Computed values

Crystal & Symmetry & Case & Method & Result & measured \\
\hline
MnCu4Zn & P63mc, hexagonal & - & PBE & total magnetic moment per atom 0.64 μB per atom & - \\
CuAu-ordered InGaP2 & P-4m2 & - & PET-OMat-S (machine-learned potential) & atomic volume 23.6 Å^3/atom & - \\
Ta2B & I4/mcm, tetragonal & - & PBEsol & density of electronic states g(E) within roughly 0.2 eV on either side of the Fermi level 0.472 states/eV per atom; free-carrier plasma energy averaged over all directions 4.643 eV; in-plane Drude plasma frequency 3.841 eV; ωp ∥ c 5.930 eV; ⟨ρλ⟩ (orientational average) 11.49 10⁻¹⁶ Ω m²; product of resistivity and electron mean free path in the ab plane 16.11 10⁻¹⁶ Ω m² & - \\
hexagonal BN & - & under uniaxial strain of -1% in the [11-20] direction & GW (G0W0 from PBE) & calculated energy band gap 5.15 eV & unstrained BN (hexagonal, P63/mmc): band gap 6.4 eV (approximate) \\
Na2MoO4 & Cmcm, orthorhombic & - & PBE & density ρ 3.110 g/cm3; mean NN distance 1.940 angstrom; a 6.309 angstrom; length of lattice vector b 9.623 angstrom; unit-cell edge length c 7.245 angstrom; average of the 4 shortest interatomic distances from the Mo site 1.780 angstrom & Na2MoO4 (cubic, H1_1 type, Fd-3m): density 3.6 g/cm³ \\
wurtzite ZnSe & P63mc & - & PBEsol & density ρ 5.336 g/cm3; mean NN distance 2.442 angstrom; a 3.982 angstrom; unit-cell edge length c 6.543 angstrom; average of the 4 shortest interatomic distances from the Se site 2.444 angstrom & density 5.26 g/cm³ (wurtzite, 300 K), a = 4 Å (wurtzite, metastable phase) \\
AgCuPdAl & F-43m, cubic & - & r2SCAN & a 6.115 angstrom; density ρ 8.854 g/cm3; mean NN distance 2.648 angstrom & - \\
Ga2NP & P3m1, trigonal & under biaxial strain of +1.5% in the (0001) plane & r²SCAN+rVV10 & density of states at the Fermi level 0.068 states/eV per atom & - \\